DFT results

## surface reaction CHNC_ads → CH_ads + CN_ads over Ru(10-11)
rev-vdW-DF2 results
breaking N-C bond distance at the TS: 1.83 Å
imaginary frequency of the transition state (magnitude, rigid slab): 465 1/cm
net charge on the adsorbate at the saddle point (Bader partitioning): -1.05 e
E_ZPE(TS) − E_ZPE(IS): -0.05 eV

## CH2NC(ads) → CH2(ads) + CN(ads) on mixed-terminated (Al/Rh) RhAl(110)
rev-vdW-DF2 results
breaking N-C bond distance at the TS: 2.15 Å
imaginary frequency of the transition state (magnitude, rigid slab): 265 1/cm
net charge on the adsorbate at the saddle point (Bader partitioning): -0.68 e
E_ZPE(TS) − E_ZPE(IS): -0.07 eV

## the reaction CH2NC* → CH2* + CN* on Si-terminated CoSi2(111)
rev-vdW-DF2 results
breaking N-C bond distance at the TS: 2.11 Å
imaginary frequency of the transition state (magnitude, rigid slab): 436 1/cm
net charge on the adsorbate at the saddle point (Bader partitioning): -1.40 e
E_ZPE(TS) − E_ZPE(IS): -0.09 eV

## the reaction Me-amd* → CH3CNCH3* + CH3N* on Al/Sc-terminated Al3Sc(111), Me-amd: N,N'-dimethylacetamidinate
rev-vdW-DF2 results
breaking N-C bond distance at the TS: 1.80 Å
imaginary frequency of the transition state (magnitude, rigid slab): 214 1/cm
net charge on the adsorbate at the saddle point (Bader partitioning): -2.33 e
E_ZPE(TS) − E_ZPE(IS): -0.04 eV

## the reaction CH2NC* → CH2* + CN* on Co/Si-terminated CoSi(100)
rev-vdW-DF2 results
breaking N-C bond distance at the TS: 2.04 Å
imaginary frequency of the transition state (magnitude, rigid slab): 491 1/cm
net charge on the adsorbate at the saddle point (Bader partitioning): -1.09 e
E_ZPE(TS) − E_ZPE(IS): -0.11 eV

## surface reaction CH2NC(a) → CH2(a) + CN(a) over Si-terminated IrSi(011) (axes b < a < c)
rev-vdW-DF2 results
breaking N-C bond distance at the TS: 2.53 Å
imaginary frequency of the transition state (magnitude, rigid slab): 163 1/cm
net charge on the adsorbate at the saddle point (Bader partitioning): -1.07 e
E_ZPE(TS) − E_ZPE(IS): -0.12 eV